First-principles data

## B diffusion toward the bulk at the Ru(10-10) surface, 1.4 B atoms/nm², from its most stable site on the surface to that up to 2.15 Å deep
BEEF-vdW on rescaled rev-vdW-DF2 geometries results
remark: not checked against measurements
zero-point-exclusive overall barrier height: 1.37 eV

## chlorinated monoclinic HfO2(-111), with 9.2 Cl per nm², ligand transfer Cl* + H(Me2amd) → Me2amd* + HCl (Me2amd = N,N'-dimethylacetamidinate), which hands Me2amd to a top Hf atom (originally bonded to 4 O and 3 Cl), 1.31 nm² cell
r²SCAN+rVV10 results
remark: this method missed its lab check on barriers; a lower path may exist; a surface atom is also pulled from its site; includes a rearrangement after desorption; includes the strain of a crowded layer; the saddle may be that of another motion
effective activation energy Ea,eff (largest uphill climb from any state to a later one, desorption included): 2.40 eV

## S ingress at the Si-terminated (111) face of TiSi2 (C54), axes a < b < c, 1.5 S atoms/nm², from its most stable site on the surface to that up to 2.15 Å deep
BEEF-vdW on rescaled rev-vdW-DF2 geometries results
remark: not checked against measurements; the clean surface is partly reconstructed; the saddle leads to a state with a displaced host atom
zero-point-exclusive overall barrier height: 3.68 eV

## hydroxyl-covered wurtzite ZnO(0001) bearing 5.6 μ-OH per nm², etch step *Zn + *OH + HF(g) + NH3(g) → *Zn-F + H2O(g) + NH3(g) (HF turning OH into H2O, with NH3 as the proton's relay), 1.08 nm² cell
HSE06-D3(BJ)//r²SCAN+rVV10 results
remark: not checked against measurements; a better way to the gas may need less; a higher saddle may lie on the way; a lower path may exist; the polar slab has an unscreened field; the saddle covers only a later part of the step
largest forward energy span between any two states of the reaction profile, including desorption: 1.93 eV

## O out-diffusion at the stepped Rh(211) surface, the most weakly bound atom of an adsorbed layer of 9.9 O atoms/nm² (7 per cell), with the others left on the surface, from its most stable site up to 2.15 Å deep to that on the surface
RPBE on rescaled rev-vdW-DF2 geometries results
remark: not checked against measurements; metastable, as a structure with another adatom moved lies lower; the saddle leads to a state with another adatom moved
zero-point-exclusive overall barrier height: 0.01 eV

## α-AlF3(01-12) carrying one AlF3 adspecies, ligand transfer F* + TiCl4 → Cl* + TiFCl3, which hands Cl to the added Al atom (originally bonded to 5 F; already with 2 Cl in place of as many F), 1.92 nm² cell
ωB97M-V//r²SCAN+rVV10 results
remark: r2SCAN+rVV10 missed its lab check on barriers; a higher saddle may lie on the way; a lower path may exist; other bonds change too; the barrier may be largely the molecule's release from another site; the product has a lower form
effective activation energy Ea,eff (largest uphill climb from any state to a later one, desorption included): 2.45 eV

## Si0.5Ge0.5(100)-(2×1), with one H on each dimer atom, etch step (*Ge)2(*SiH)Ge• + Cl2(g) → (*Ge)2(*SiH)GeCl + Cl(g) (the dangling bond taking Cl from Cl2), 1.22 nm² cell
rev-vdW-DF2//r²SCAN+rVV10 results
remark: r2SCAN+rVV10 missed its lab check on barriers; no saddle was found; one random arrangement of the alloy; other bonds change too; semilocal DFT tends to lower or remove radicals' barriers; the barrier from the intact adsorbed state is unknown
largest forward energy span between any two states of the reaction profile, including desorption: 1.79 eV

## hydroxylated α-Al2O3 (0001) with a bridging OH density of 15.3 nm⁻², reaction O-H* + Al(acac)3 → O-Al(acac)2* + Hacac (first ligand exchange), 1.37 nm² cell
RPBE//r²SCAN+rVV10 results
remark: r2SCAN+rVV10 missed its lab check on barriers; a higher saddle may lie on the way; other bonds change too
maximum rise in energy from any state to a later one on the full reaction and desorption profile: 2.87 eV